Compound  System  Method  Remark  Shortest Sc–X distance (X = any atom) [Å]
interstitial Sc in a-SiN:H with 20 at.% H  net charge +3, mean of per-cell minimum-energy sites  DFT (r2SCAN)  this method missed its lab check; the glass is a bond-switching model  2.15